First-principles data

formula; space group; system; functional; result
AgCoInF₆; P-31c; -; r²SCAN+U; "highest phonon frequency 488 cm-1; highest longitudinal phonon frequency at gamma 488 cm-1; mean phonon frequency 239 cm-1; Debye temperature of the mean phonon frequency 458 K; widest phonon gap 36 cm-1; zero point energy 44.4 meV/atom"
RbAlSe₂; Fddd; evaluated at temperature T = 300 K; r²SCAN+rVV10; "cubic forces at classical thermal displacements percent of harmonic 20; four phonon percent of heat carrying phonons scattering 18; tunnelling percent of conductivity 14"